{"compound": "MgCd2STe2", "space_group": "P3m1", "system": "(11-20) surface, 6.6 Å film", "method": "r²SCAN+D4", "calculated smallest direct gap [eV]": 2.236}
{"compound": "tetragonal Cs2MgP2Pb", "space_group": "No. 115", "method": "DFT-PBEsol", "density of states within about 0.4 eV of the Fermi level [states/eV per atom]": 0.216}
{"compound": "hexagonal In3Ir2Mg3Pd", "space_group": "No. 189", "system": "(10-10) surface, 6.6 Å thick film", "method": "r²SCAN+SOC", "work function [eV]": 4.2}
{"compound": "cubic AlPtTa", "space_group": "No. 216", "method": "HSE03", "calculated band gap [eV]": 1.0}
{"compound": "corundum-type O3Ti2", "system": "titanium-site palladium, 1 of 16 replaced", "method": "r²SCAN+D3(BJ)", "density of states within about 0.4 eV of the Fermi level [states/eV per atom]": 0.463}
{"compound": "tetragonal Ni9SbSi2", "space_group": "No. 123", "system": "neutral missing antimony atom, 48-atom supercell, elemental reference states", "method": "optB86b-vdW", "remark": "doubtful: it includes the strain energy of another functional's geometry", "formation energy [eV]": 1.8}
{"compound": "LaPtGe3", "space_group": "P2/m", "system": "(100) surface, 4.2 Å film", "method": "DFT-r2SCAN", "surface energy [J/m²]": 1.0}
{"compound": "monoclinic Cd3Mg3S5Te", "space_group": "No. 8", "system": "neutral missing magnesium atom (next to 4 S), 36-atom supercell, elemental reference states", "method": "DFT-PBEsol", "formation energy [eV]": 5.3}
{"compound": "trigonal CaMg6Y2", "space_group": "No. 162", "system": "neutral missing magnesium atom, calculated in a cell of 54 atoms", "method": "DFT-PBEsol", "density of states within about 0.4 eV of the Fermi level [states/eV per atom]": 0.848}
{"compound": "hexagonal Ba2Ga5InSr3", "space_group": "No. 187", "method": "vdW-DF3-opt2", "density of states within about 0.4 eV of the Fermi level [states/eV per atom]": 0.592}
{"compound": "monoclinic CdCu2Se3SiTe", "space_group": "No. 8", "system": "(010) surface, 4.1 Å thick film", "method": "DFT-PBEsol", "electron affinity [eV]": 4.1}
{"compound": "RuPS", "space_group": "P21/c", "system": "(100) surface, 16.0 Å film", "method": "SevenNet-l3i5 (machine-learned potential)", "surface energy [J/m²]": 0.8}
{"compound": "monoclinic BeTe2Zn", "space_group": "No. 8", "method": "DFT-PBEsol", "formation energy [eV per atom]": -0.4}
{"compound": "Al3GaBi4S8", "space_group": "P-1", "method": "DFT-r2SCAN", "remark": "doubtful: it includes the strain energy of another functional's geometry", "formation energy [eV per atom]": -0.8}
{"compound": "trigonal F6GaLiTl2", "space_group": "No. 164", "system": "neutral gallium antisite on the thallium site, 30-atom supercell, elemental reference states", "method": "DFT-r2SCAN", "formation energy [eV]": 1.0}
{"compound": "trigonal ClSbTe", "space_group": "No. 156", "system": "2D form, thickness 1 layer", "method": "HISS+SOC", "remark": "doubtful", "electron affinity [eV]": 5.3}
{"compound": "monoclinic Ba2O6SrW", "space_group": "No. 12", "system": "(010) surface, 12.0 Å thick film", "method": "DFT-r2SCAN", "electron affinity [eV]": 1.8}
{"compound": "monoclinic AlIn2P3", "space_group": "No. 8", "system": "(010) surface, 12.2 Å thick film", "method": "DFT-HSE06", "calculated smallest direct gap [eV]": 2.237}
{"compound": "hexagonal PdPt2Sc3Sn3", "space_group": "No. 189", "method": "PET-OMAD-S (machine-learned potential)", "shear modulus (Hill average) [GPa]": 52.78, "Young's modulus (Hill average) [GPa]": 138.2, "elastic constant C11 [GPa]": 207.6, "elastic constant C12 [GPa]": 88.44, "elastic constant C13 [GPa]": 98.20, "elastic constant C33 [GPa]": 128.8}
{"compound": "cubic CuRhSnTi", "space_group": "No. 216", "method": "optB86b-vdW", "calculated band gap [eV]": 0.0}
{"compound": "tetragonal Ag4MgY3", "space_group": "No. 123", "system": "neutral missing silver atom, calculated in a cell of 32 atoms", "method": "DFT-r2SCAN", "remark": "doubtful: the result may have an error that comes from the set-up or the analysis", "mean outward shift of the defect site's first shell of neighbours [Å]": -0.005}
{"compound": "HfWTi3C5", "space_group": "R3m", "system": "neutral Ti-on-W antisite, 40-atom cell", "method": "AM05", "density of states within about 0.4 eV of the Fermi level [states/eV per atom]": 0.242}
{"compound": "orthorhombic Ga3Pd", "space_group": "No. 63", "method": "DFT-PBEsol", "calculated band gap [eV]": 0.0}
{"compound": "cubic Al2OSc6", "space_group": "No. 225", "method": "WC", "volume [Å³ per atom]": 19}
{"compound": "orthorhombic Al3Ni", "space_group": "No. 62", "system": "nickel-site silicon, 1 of 8 replaced", "method": "DFT-r2SCAN", "lattice constant a [Å]": 6.510, "lattice constant b [Å]": 7.411, "lattice constant c [Å]": 4.845, "mean distance from the doped site to its 9 nearest neighbours [Å]": 2.605, "change in volume per atom [%]": 2.031}
{"compound": "orthorhombic Al4Ga2La", "space_group": "No. 65", "system": "(100) surface, 4.2 Å thick film", "method": "PET-OMAD-S (machine-learned potential)", "surface energy [J/m²]": 0.8}
{"compound": "monoclinic SSeSn2", "space_group": "No. 6", "method": "mBEEF", "remark": "doubtful: it includes the strain energy of another functional's geometry", "energy of mixing from SnSe and SnS in the Cmcm structure [meV/atom]": 2.052}
{"compound": "tetragonal InPSr", "space_group": "No. 129", "method": "DFT-PBEsol", "elastic constant C33 [GPa]": 92.84, "elastic constant C44 [GPa]": 17.74, "Poisson's ratio (Hill average)": 0.238, "longitudinal speed of sound in a polycrystal [km/s]": 3.977, "transverse speed of sound in a polycrystal [km/s]": 2.331, "elastic Debye temperature [K]": 253.8}
{"compound": "monoclinic HfSe3", "space_group": "No. 11", "system": "selenium-site indium (site 2 of 3), 1 of 24 replaced", "method": "PET-MAD-S 1.6+D3(BJ) (machine-learned potential)", "substitution energy [eV]": 0.5}
{"compound": "hexagonal Fe18Ge17Re", "space_group": "No. 189", "method": "DFT-HSE06", "density of states within about 0.4 eV of the Fermi level [states/eV per atom]": 0.350, "spin polarisation near the Fermi level [%]": -2.33, "largest spin moment on one atom [μB]": 2.841}
{"compound": "orthorhombic CdCl2SSn", "space_group": "No. 63", "system": "2D form, thickness 1 layer", "method": "DFT (LDA)", "calculated band gap [eV]": 2.9, "lab value": "bulk CdCl2SSn (orthorhombic): band gap 2.87 eV"}
{"compound": "Pt11Al5", "space_group": "P2/m", "method": "DFT-r2SCAN", "density of states within about 0.4 eV of the Fermi level [states/eV per atom]": 0.340}